At the r2SCAN + T-matrix and Boltzmann transport level, Cl replacing P in zincblende indium phosphide (space group F-43m) (charge state +2, free-carrier scattering neglected, defect concentration 1 × 10²⁰ cm⁻³) (remark: this method missed its lab check on dopants that give free carriers; the defect's scattering is probably a little low) shows a reduction in lattice thermal conductivity at 300 K of 68 % and an extra thermal resistivity at T = 300 K of 34 m K/kW.

At the r2SCAN+rVV10 level, SiHCl3 adsorbed on a free monolayer of MoS2 (coverage 0.72 per nm², intact) shows an adsorbate net charge from Bader analysis of 0.00 e and an adsorption-induced vacuum level shift of -0.24 eV.

At the PBEsol on HSE06 geometries level, the model's 20 N atoms bonded to three Si in the amorphous Si4O5N2 in a stack of Si(001) with an overlayer of Si4O5N2 (remark: atoms' shifts narrowly missed their lab check; one small model of the interface) shows a mean initial-state N 1s binding energy shift relative to the average in the amorphous Si4O5N2 interior of 0.10 eV, a lowest initial-state shift ΔE_B of the N 1s level relative to its mean in the interior of the amorphous Si4O5N2 of -0.57 eV and a highest N 1s core-level BE shift excluding final-state effects, referenced to the mean line inside the amorphous Si4O5N2 of 0.76 eV.

According to transition-state theory on rev-vdW-DF2//r2SCAN+rVV10, MoCl5 adsorbed on a full inhibitor layer of bis(dimethylamino)dimethylsilane (bound by SiMe2(NMe2)2 + H* → SiC4H12N* + C2H7N; 2.0 per nm²) on amorphous TiO2 with 4.1 OH per nm² (1.46 nm² cell) (remark: not checked against measurements; one patch of a glass that a learned potential made; the adsorbed precursor is ionized, so this holds only at about one per cell; with estimated vibrations) has an Arrhenius desorption activation energy of the intact molecule at 400 °C of 0.60 eV, a log10 of the rate constant for non-dissociative desorption in s⁻¹ at 250 °C of 10.8, a log10 of the rate constant for non-dissociative desorption in s⁻¹ at 400 °C of 12.1 and a log10 of the rate constant for non-dissociative desorption in s⁻¹ at 550 °C of 12.9.

According to ωB97X-D3(BJ), gaseous SiHCl3 (name: trichlorosilane (TCS)) has a Si-H internuclear distance of 1.465 Å, a center-to-ligand Si-Cl separation of 2.027 Å, an angle subtended at Si by two Cl atoms of 109 ° and a Cl-Si-H bond angle of 110 °.

At the ωB97X-D3(BJ) level, an intermediate in the gas-phase ligand-exchange reaction AlH(CH3)2 + AlI3 → AlH(CH3)I + Al(CH3)I2 (singlet, with both the reactant and the product bonds) shows a d(Al–C) for the bond broken by the reaction of 2.16 Å, a Mayer bond order (MBO) of the Al–C bond cleaved during the reaction of 0.52, a d(Al–I) for the bond broken by the reaction of 2.59 Å, a Mayer bond order (MBO) of the Al–I bond cleaved during the reaction of 0.75, an Al–I distance (bond formed in the reaction) of 2.64 Å and a Mayer bond order of the Al–I bond formed in the reaction of 0.61.

At the PBEsol ΔSCF on r2SCAN+rVV10 geometries level, a surface O atom (bonded to H and Si, and to La of the adsorbate; 0.1 Å above the adsorbate-free surface's top heavy atom) beside intact adsorbed LaCp3 on (101) surface of α-cristobalite SiO2 with a single-silanol density of 4.9 nm⁻² (at a coverage of 0.61/nm²) (remark: its lab check passed, but had no case like this) shows a BE(O 1s) relative to E_vac of the surface prior to adsorption (single-line experimental calibration) of 538.66 eV and a ΔE_B(O 1s) relative to the substrate line of 0.72 eV.

According to rev-vdW-DF2//r2SCAN+rVV10, the reaction H2O(g) → O(surface) + H2(g) on O-covered RuAl(110) at a coverage of 12.0 O atoms/nm², starting from the clean surface (1.00 nm² surface cell) (remark: r2SCAN+rVV10 missed its lab check; a rebuilt layer, which a real surface needn't reach; r2SCAN+rVV10's magnetism here may be an artefact; this coverage is unstable against its neighbours, or a lower structure was missed) has an average reaction energy from zero to this coverage of -1.14 eV.

At the BEEF-vdW on rescaled rev-vdW-DF2 geometries level, Mg in place of one Ir atom 3.8 Å below the Ir(100) surface (remark: the same calculation in rev-vdW-DF2 missed its lab check on pure metals; the real surface reconstructs, unlike this one) shows a substitutional energy of Mg at the Ir site (μ_Mg and μ_Ir from the pure solids) of -0.56 eV.

At the r2SCAN+rVV10 level, 2,2,6,6-tetramethyl-3,5-heptanedione (enol) adsorbed on hydroxylated α-Al2O3(0001), with 15.3 bridging OH per nm² (0.73 intact molecules per nm²) shows a deformation energy of the surface of 0.04 eV, an adsorbate distortion energy of 0.05 eV, an interaction term of the adsorption energy, with adsorbate and surface in their deformed geometries of -1.09 eV and an E_ads,nl (nonlocal dispersion part of the adsorption energy) of -0.58 eV.

At the HSE level, fluorine substituting for oxygen in amorphous indium zinc oxide with In:Zn = 5:1 (on a host O site, original nearest neighbours Zn (1.87 Å), Zn (1.91 Å) and In (2.03 Å)) (remark: a learned potential made the glass; not checked against measurements; one site in one model; includes a lasting rearrangement of the glass) shows a transition level (1+/1-) below E_c of -1.45 eV.

According to HSE06 on r2SCAN geometries, interstitial H at the C core of the basal 90° Shockley partial in SiC (space group P63mc) (4H polytype, Burgers vector 1/3⟨1-100⟩, line along ⟨11-20⟩, glide plane (0001), core structure: glide set, with the double-period reconstruction, one defect per 12.3 Å of line) (remark: not checked against measurements) has a most stable charge state at the dislocation core with the Fermi level at mid-gap of 0.00 e, a lowest-formation-energy charge state in the bulk crystal, E_F at midgap of 1 e, a (+1/0) transition level above the bulk valence band maximum for the defect at the dislocation core of 1.11 eV, a (0/-1) transition level above the bulk valence band maximum for the defect at the dislocation core of 2.05 eV and a bulk defect level (+1/-1) above E_v of 1.77 eV.